DFT results

CoIr3Ni2Si3 (P3m1) by MACE-MPA-0 (machine-learned potential) => elastic stiffness constant C11 273.4 GPa, elastic stiffness constant C12 210.3 GPa, elastic stiffness constant C13 160.2 GPa, elastic stiffness constant C33 226.1 GPa, elastic stiffness constant C44 -39.21 GPa
Ti2S2SeTe, 2D form, using the Zr2S2SeTe cell parameters by GGA-PBEsol => VBM depth below vacuum 5.18 eV
gallium oxide (Ga2O3) (R-3), +1.2% axial strain in the [0001] direction by GGA-PBE (remark: doubtful: it includes the strain energy of another functional's geometry) => strain energy per atom -1.748 meV atom⁻¹
SnSiO4 (Cmmm), (001) plane strained biaxially by +0.8% by LDA (remark: without LO-TO splitting) => highest phonon wavenumber at q = 0 (without LO–TO splitting) 829 cm^-1